Calculated properties

Calculations on ordered Ga0.5Al0.5Sb (P-4m2, #115) (temperature: 300, bands: hse06, carriers: electrons, doping: 19) with r2SCAN's bands fitted to HSE06's (with spin-orbit coupling) yield a band gap of the bands used, in HSE06 with spin-orbit coupling of 1.23 eV.
Calculations on C1 N3 Zr4 (P-3m1, #164) with r2SCAN yield an energy of formation of -1.59 eV/atom.
Calculations on Mn1 Ni7 (Fm-3m, #225) with r2SCAN yield a net moment of 1.07 μB/atom.
Calculations on zinc-blende MgO with r2SCAN yield an energy of formation of -2.82 eV/atom. In experiments on MgO (Fm-3m), the formation enthalpy is -601.6 kJ/mol (298 K, microcrystal).
Calculations on Ag1 Au1 Na4 (I422, #97) with r2SCAN yield a bulk modulus of 23 GPa.
With r2SCAN, we obtain for the (103) surface of ZrCr2 (I41/amd) a surface energy of 1.90 J/m2.
With HSE06 with independent particles, at long wavelengths, we obtain for Al1 As4 Cu1 Ge1 Si1 (I-4, #82) a long-wave birefringence by independent particles on HSE06's bands of 0.056 and a long-wave refractive index by independent particles on HSE06's bands of 3.32.
With r2SCAN+rVV10, we obtain for C2 Cd1 N4 Zn1 (I212121, #24) (temperature: 300) a lattice thermal conductivity along c at 300 K by the Boltzmann equation in r2SCAN of 2.98 W/(m K).